kesterite-type copper zinc tin sulfide, -1.2% equibiaxial strain in (001) / revPBE0 / calculated electronic band gap 2.1 eV
Al2B3As3Sb2 (space group Imm2), at 8 GPa / HISS (remark: doubtful) / calculated electronic band gap 0.2 eV
TiMo2 (space group No. 63) / optB88-vdW / calculated electronic band gap 0.0 eV
Al2TeSe (space group R3m), on the lattice of Ga2TeSe / GW (G0W0@r²SCAN) / calculated electronic band gap 1.8 eV
Fr2CuAgTiSe4 (space group No. 21), lattice fixed to that of Fr2CuAgTiTe4 / TM / calculated electronic band gap 1.4 eV
CuAgHgI4 (space group No. 82) / HSE06 / calculated electronic band gap 2.1 eV
ZnGa4P4S (space group No. 160), +1% equibiaxial strain in (11-20) / r²SCAN / calculated electronic band gap 1.7 eV
BiSbAlS4I (space group No. 8) / r²SCAN+D3(BJ) / calculated electronic band gap 1.6 eV
ZnGa2Te4 (zinc gallium telluride) (space group No. 111) / LDA / calculated electronic band gap 0.5 eV; vs lab value: ZnGa2Te4 (phase not stated): band gap 1.35 eV (298 K, structure uncertain)
MoN2 (space group P63/mmc) / WC / calculated electronic band gap 1.1 eV
IrRh3In4 (space group No. 229) / HSE06 / calculated electronic band gap 0.0 eV
RuAsO4 (space group No. 109) / PBEsol+SOC / calculated electronic band gap 0.0 eV
GeClI (space group No. 62) / SCAN0 / calculated electronic band gap 4.1 eV
ZrMgSi (space group No. 187), lattice fixed to that of ZrZnSi / HISS / calculated electronic band gap 0.0 eV
AlBP2 (space group No. 156), pressurized to 10 GPa / HSE06 / calculated electronic band gap 0.9 eV
YWN3 (space group No. 161) / HSE06 / calculated electronic band gap 2.5 eV
ordered GaAs0.5Sb0.5 (space group No. 156) / LDA / calculated electronic band gap 0.0 eV; vs lab value: GaAs0.5Sb0.5 (alloy, F-43m): band gap 0.81 eV
Ti2Pt2PbSi (space group No. 160) / GW (G0W0@r²SCAN) / calculated electronic band gap 1.0 eV
4H-germanium, under uniaxial strain of -2.4% in the [11-20] direction / HSE06 / calculated electronic band gap 0.5 eV
zinc blende indium(III) phosphide, shear strain of +1.2% between the [110] and [001] directions / DD-RSH-CAM / calculated electronic band gap 1.3 eV; vs lab value: unstrained InP (zincblende, F-43m): band gap 1.42 eV (0 K)
Mg5PdZn (space group No. 123) / HISS / calculated electronic band gap 0.0 eV
YNaO2 (space group No. 166), lattice fixed to that of YCuO2 / B1WC / calculated electronic band gap 3.2 eV
Sn3SeS5 (space group No. 146) / HSE06+D3(BJ) / calculated electronic band gap 2.0 eV
HgMg3Se3Te (space group P3m1) / HSE06 / calculated electronic band gap 1.3 eV